HISS gives α-Ge3N4 a calculated largest spacing between adjacent energy levels near the Fermi level of 5.076 eV and a calculated E_LUMO − E_HOMO of 5.076 eV.
r2SCAN gives Si substituting for Ge in BaNi2Ge (P63/mmc) (1 in 8) a substitution energy of -0.3 eV.
PBEsol+DMFT predicts that Os replacing Fe in FeRh4 (I4/mmm) (1-in-5 replacement) (remark: not the ground state) has a largest screened d-shell local moment in the paramagnetic phase of 2.151 Bohr magnetons and a largest instantaneous d-electron local moment of 2.600 Bohr magnetons.
r²SCAN+SOC gives the (110) surface of AuAgIn (I4mm) (15.2 Å film) a work function Φ of 4.5 eV.
r²SCAN-L gives Cd4SeSPo2 (I-4) (remark: doubtful: the gap is so narrow that the bands may be inverted) a CBM effective mass of 0.03 m₀.
vdW-DF-C09 gives Ir replacing Ta in orthorhombic LaTaO4 (1-in-4 replacement) a net spin magnetisation per cell of 2 Bohr magnetons and a maximum local spin moment of 0.990 Bohr magnetons.
PBEsol predicts that a neutral Al-site vacancy in Y4Zn3Al (Pmmm) (32-atom supercell, referenced to the pure elements) has a formation enthalpy of 1.5 eV.
mBEEF gives Ir substituting for Ge in wurtzite-stannite Cu2ZnGeS4 (Pmn21) (1 in 4) a net spin magnetisation per cell of 0.931 Bohr magnetons and a maximum local spin moment of 0.407 Bohr magnetons.